## InGaZnO4 (amorphous, low density, 4.75 g/cm³), O atom (neighbours Ga at 1.84 Å (which has 4 O), In at 2.10 Å (4 O), In at 2.15 Å (6 O); 2.65 Å from the defect) at an O vacancy (charge 0; the missing O was bonded to 1 In, 1 Ga and 2 Zn; nearest metals Zn at 2.1 Å, Ga at 2.2 Å, In at 2.3 Å, Zn at 2.4 Å and Zn at 3.0 Å)
r2SCAN with half a core hole results
remark: such values missed their lab check; a learned potential made the glass
O K-edge XAS onset shift vs. the same atom in the defect-free structure: 0.17 eV
shift of the intensity-weighted mean energy of the O K-edge absorption vs. the same atom with the defect absent: 0.18 eV